Formula	Case	Method	Remark	Result
clean GaP(001)-2×4 with mixed dimers	reaction Sb(CH3)3(g) → Sb(CH3)2* + CH3* (dissociative adsorption; Sb(CH3)2 goes to the P atom and CH3 to the Ga atom) at the two atoms of one dimer (bare Ga and bare P), 2.36 nm² cell	transition-state theory on r²SCAN+rVV10	this method missed its lab check on barriers	log10 of the gas-surface reaction rate per available site (s⁻¹) at a reactant partial pressure of 1 Torr and 400 °C -3.1; log10 of the gas-surface reaction rate per available site (s⁻¹) at a reactant partial pressure of 1 Torr and 550 °C -2.0; log10 of the gas-surface reaction rate per available site (s⁻¹) at a reactant partial pressure of 1 Torr and 700 °C -1.3; common logarithm of the rate coefficient in s⁻¹ for reaction from the adsorbed state at T = 400 °C 0.8; common logarithm of the rate coefficient in s⁻¹ for reaction from the adsorbed state at T = 550 °C 2.9; common logarithm of the rate coefficient in s⁻¹ for reaction from the adsorbed state at T = 700 °C 4.4
monoclinic ZrO2	Si-Ta pair (Si_Zr–Ta_Zr), in its lowest form at each charge	r2SCAN	its two charges lie on unlike sites or axes; not checked against measurements	transition level ε(+/-) measured from the VBM 3.99 eV; shift per unit pressure of the (+1/-1) defect level measured from the valence band edge, ET − EV 33 meV/GPa; ∂(E_CBM − ε(+1/-1))/∂P -33 meV/GPa
zinc-blende SiC	Ag on the Si site (Ag_Si), 3C polytype, charge +1, spin 1, about C3v symmetry, nucleus: Ag with 4 C at 2.13 to 2.14 Å, part of the defect, 2.13 Å from the atom with the most spin	r²SCAN on HSE06 geometries	-	local spin population from Voronoi analysis 0.281 electrons
alpha-cristobalite SiO2 (101) surface carrying 4.9 × 10¹⁴ single silanols/cm²	band of the rock of CH3 bonded to Si (the highest in wavenumber of 3 such; 3 modes per cell) at the reacting site before the step O-SiMe3* + MgCp2 → O-Mg(C5H5)* + Si(C5H5)Me3 (earlier: SiMe3(NMe2) binds at O-H and loses NMe2 as HNMe2), 1.6 nm² cell	rev-vdW-DF2	such values missed their lab check in r2SCAN+rVV10	intensity-weighted ⟨ν̃_harm⟩ 839 cm-1
the reaction (CH3)2NNH2* → CH3N(CH2)NH2* + H* on Ir(111) precovered with 1.9 (MeCp) per nm²	1.61 nm² cell	harmonic transition-state theory on r²SCAN+rVV10//rev-vdW-DF2	the same calculation in rev-vdW-DF2 missed its lab check on clean surfaces' barriers; any barrier to entering the layer is left out; may be too fast, as any rise to the separated fragments isn't counted	decadic logarithm of the reactive sticking coefficient at 300 °C in the absence of blocking by the layer 0.0
hydroxyl-covered wurtzite-type ZnO(0001) bearing 5.6 bridge-bonded OH groups per square nanometer	Al atom (in C4H10AlO; bonded to O and C, and to 2 O of the surface) of the adsorbed product of the step O-H* + AlMe2(OiPr) → O-AlMe(OiPr)* + CH4, coverage 0.92 per nm²	r²SCAN ΔSCF on r²SCAN+rVV10 geometries	its lab check passed, but had no case like this; the slab has an unscreened polarization field; the slab's own field lowers the top's lines by roughly 0.2 eV against the substrate's; its calibration, in a metal, may not carry over; the product may have lower forms	EB(Al 2p3/2) (adsorbate-free surface E_vac = 0, calibrated to one experimental line) 76.14 eV
monoclinic (P21/c) HfO2 with Sc on 6.25% of the cation sites and Mo on 3.12% of the cation sites	stress-free, one quasi-random Hf29Sc2MoO64 cell	r2SCAN	not checked against measurements	total energy difference with respect to the polar Pca2_1 polymorph -59.7 meV per formula unit
dicobalt hexacarbonyl tert-butylacetylene adsorbed on hydroxylated monoclinic HfO2(-111), with 2.3 terminal OH, 2.3 bridging OH and 2.3 H2O per nm²	coverage 0.76 per nm², intact	r²SCAN+rVV10	-	shortest bond from adsorbate O to surface Hf 2.61 Å; largest Co-C bond length change upon adsorption -0.023 Å; largest C-O bond length change upon adsorption 0.013 Å